DFT results

free-standing h-BN monolayer with one B vacancy, the 3 atoms bordering it swapped for O, plus one Ga adatom, at the transition state for passing through / r2SCAN+rVV10 / deformation energy of the sheet 6.48 eV
SiO2 (amorphous, surface OH: 4.1 nm⁻²), gain peak (mostly the O-H stretch of hydrogen-bonded OH bonded to Si; the higher in wavenumber of 2 such) in the infrared difference spectrum (after less before, reacting groups only, field normal to the surface, 20 cm-1 line width) of the step O-H* + O-Hf(C5H5)(NMe2)2* → (O)2Hf(C5H5)(NMe2)* + HNMe2 (earlier: HfCp(NMe2)3 binds at O-H and loses NMe2 as HNMe2), 1.5 nm² cell / r2SCAN+rVV10 (remark: such values missed their lab check in r2SCAN+rVV10; one small patch, and a learned potential made the glass; the product may have lower forms) / harmonic wavenumber 3347 cm-1
cluster of 4 Ru atoms on the bare GaN(10-10) surface, unreacted with the surface / r2SCAN+rVV10 (remark: this method missed its lab check; a larger cell may hold a lower, longer shape) / energy of the heaped or upright form less the flat-lying form 0.56 eV
SiF2I2 adspecies on the Si termination of Mo3Si(110) / optB88-vdW//rev-vdW-DF2 (remark: the same calculation in rev-vdW-DF2 missed its lab check on binding energies; some starts fell apart, so it may be short-lived) / harmonic free energy of adsorption at 10 Pa (200 °C) -0.42 eV / harmonic free energy of adsorption at 10 Pa (300 °C) -0.16 eV / harmonic free energy of adsorption at 10 Pa (400 °C) 0.10 eV
bare W(110), reaction Ta(NMe2)5 → Ta(NMe2)4* + NMe2* (Ta(NMe2)5 = pentakis(dimethylamido)tantalum) at a full inhibitor layer of (dimethylamino)trimethylsilane (bound by SiMe3(NMe2) → SiC5H14N* + ½ H2; 2.0 per nm²), less one molecule per cell,, 1.48 nm² cell, gas at 10 Pa / transition-state theory on r2SCAN+rVV10 (remark: not checked against measurements; its electronic state is in doubt; the top may be a constrained point on the way into the layer; with estimated vibrations) / Arrhenius activation energy of the reaction from the adsorbed state (250 °C) 0.94 eV / log10 of the prefactor of the reaction from the adsorbed state in s⁻¹ (250 °C) 9.6 / log10 of the rate constant of the reaction from the adsorbed state in s⁻¹ (250 °C) 0.6 / log10 of the forward rate per site in s⁻¹, ignoring the reverse reaction (250 °C) -3.2
amorphous In-Ga-Zn oxide (In:Ga:Zn = 2:1:2), O atom (bonded to 3 In; 3.94 Å from the defect) at interstitial H (charge +1; as a hydroxyl; nearest metals Ga at 2.4 Å, In at 2.4 Å, In at 2.7 Å, Zn at 2.8 Å and Zn at 3.0 Å) / LAK on r2SCAN geometries (remark: such values missed their lab check; a learned potential made the glass) / quadrupole coupling C_Q of ¹⁷O 4.41 MHz
parallel bilayer of SnSe2 on GaSe in AbbA AbC stacking, sites lettered from the bottom, anions in capitals, strained to a common lattice / optB86b-vdW (remark: not checked against measurements; sensitive to the choice of valence shells) / energy relative to AbbA BcA stacking 76.76 meV per unit cell / interlayer spacing between the facing atomic planes 3.798 Å
gas-phase dissociative ionization e⁻ + SiH2(NsBu2) → SiH2 + NsBu2⁺ (rearranged) + 2 e⁻ / ωB97M-V//ωB97X-D3(BJ) (remark: not checked against measurements) / thermochemical threshold energy at 0 K 7.27 eV